Simulation summary

MACE-MPA-0 (machine-learned potential) predicts that cubic Hg3ZnTe4 (P-43m) has a maximum zone-centre vibrational frequency of the computational cell of 143.1 cm^-1 and an energy relative to the composition-weighted average of HgTe and ZnTe in their F-43m forms of 8.599 meV per atom. PET-OMAD-S (machine-learned potential) gives HfTiO4 (P4/nbm) a maximum zone-centre vibrational frequency of the computational cell of 749.1 cm^-1. WC gives hexagonal Ba6BiAgN2 (P-6m2) a maximum zone-centre vibrational frequency of the computational cell of 440.3 cm^-1. PBEsol predicts that SnSi7 (P-43m) has a maximum zone-centre vibrational frequency of the computational cell of 478.6 cm^-1 and a mixing enthalpy (reference states: Si and Sn, both in space group Fd-3m) of 90.59 meV per atom. PET-MAD-S 1.6 (machine-learned potential) gives CuPt-ordered AlGaAs2 (R3m) a maximum zone-centre vibrational frequency of the computational cell of 384.0 cm^-1. PBEsol gives rhombohedral TaCu3SeS3 (R3m) a maximum zone-centre vibrational frequency of the computational cell of 410.9 cm^-1 and an energy relative to the composition-weighted average of Cu3TaS4 and Cu3TaSe4 in their P-43m forms of -2.935 meV per atom. PBEsol gives a two-dimensional (2D) nanosheet of Ga6Se3TeS2 a maximum zone-centre vibrational frequency of the computational cell of 334.0 cm^-1. MACE-MPA-0 (machine-learned potential) predicts that orthorhombic NbTaHfSr3O9 (Amm2) has a maximum zone-centre vibrational frequency of the computational cell of 689.4 cm^-1. MACE-MPA-0 (machine-learned potential) predicts that Sc3GaB5Al3N12 (P31m) has a maximum zone-centre vibrational frequency of the computational cell of 993.7 cm^-1. MACE-MPA-0 (machine-learned potential) predicts that orthorhombic PbHfSrBaO6 (Pmmm) has a maximum zone-centre vibrational frequency of the computational cell of 707.1 cm^-1. RPBE predicts that Li4MgBi3 (I4/mmm) has a maximum zone-centre vibrational frequency of the computational cell of 255.3 cm^-1. AM05 gives Zn4SeS3 (P-43m) a maximum zone-centre vibrational frequency of the computational cell of 307.3 cm^-1 and an energy relative to the composition-weighted average of ZnS and ZnSe in their F-43m forms of 8.476 meV per atom. MACE-MPA-0 (machine-learned potential) predicts that Na3LiCu4O4 (Imm2) has a maximum zone-centre vibrational frequency of the computational cell of 589.9 cm^-1. r2SCAN predicts that cubic MoNa2O4 (Fd-3m) has a maximum zone-centre vibrational frequency of the computational cell of 909.8 cm^-1. SevenNet-0 (machine-learned potential) gives tiemannite (HgSe) a maximum zone-centre vibrational frequency of the computational cell of 149.6 cm^-1. PBE predicts that half-Heusler BiPtLa has a maximum zone-centre vibrational frequency of the computational cell of 141.4 cm^-1. PBE gives orthorhombic Al4P3Sb (Pmm2) a maximum zone-centre vibrational frequency of the computational cell of 420.1 cm^-1. PET-MAD-S 1.6 (machine-learned potential) gives hexagonal Y4AsPSe3 (P-6m2) a maximum zone-centre vibrational frequency of the computational cell of 248.1 cm^-1. r2SCAN gives tetragonal Sc2O2Se (I4/mmm) a maximum zone-centre vibrational frequency of the computational cell of 689.0 cm^-1. PBEsol predicts that Al2AsP (P-4m2) has a maximum zone-centre vibrational frequency of the computational cell of 413.6 cm^-1 and an energy relative to the composition-weighted average of AlP and AlAs in their F-43m forms of 7.040 meV per atom. r2SCAN predicts that rocksalt SrS has a maximum zone-centre vibrational frequency of the computational cell of 222.9 cm^-1. SevenNet-0 (machine-learned potential) predicts that cubic Ag6AsNO8 (P23) has a maximum zone-centre vibrational frequency of the computational cell of 747.7 cm^-1. PBEsol gives HfTi3O8 (I-42m) a maximum zone-centre vibrational frequency of the computational cell of 788.7 cm^-1. PBE gives Sn5Si3 (P-43m) a maximum zone-centre vibrational frequency of the computational cell of 314.9 cm^-1, a mixing enthalpy (reference states: Si and Sn, both in space group Fd-3m) of 143.5 meV per atom, a G_VRH of 30.92 GPa and a Young's modulus E in the Hill approximation of 76.53 GPa. PET-OMat-S (machine-learned potential) gives monoclinic InGaBAl3N6 (Cm) a maximum zone-centre vibrational frequency of the computational cell of 965.9 cm^-1. LDA gives cubic TiZrSr2O6 (Fm-3m) a maximum zone-centre vibrational frequency of the computational cell of 869.4 cm^-1. PBEsol predicts that Al2Ga2P3As (Cm) has a maximum zone-centre vibrational frequency of the computational cell of 433.3 cm^-1 and an energy relative to the composition-weighted average of Ga4P3As and Al4P3As in their Cm forms of 6.783 meV per atom. PET-OMAD-S (machine-learned potential) predicts that N-phase NbNaO3 has a maximum zone-centre vibrational frequency of the computational cell of 888.2 cm^-1. r2SCAN gives rhombohedral Na3SbSeS3 (R3m) a maximum zone-centre vibrational frequency of the computational cell of 380.2 cm^-1 and an energy relative to the composition-weighted average of Na3SbS4 and Na3SbSe4 in their I-43m forms of -1.182 meV per atom. r2SCAN gives tetragonal Be2SeS (P-4m2) a maximum zone-centre vibrational frequency of the computational cell of 647.2 cm^-1 and an energy relative to the composition-weighted average of BeSe and BeS in their F-43m forms of 15.78 meV per atom. PBEsol predicts that orthorhombic ZnMg3Se2S2 (Cmmm) has a maximum zone-centre vibrational frequency of the computational cell of 335.9 cm^-1. PET-OMat-S (machine-learned potential) gives orthorhombic CoScSi (Fmmm) a maximum zone-centre vibrational frequency of the computational cell of 356.2 cm^-1.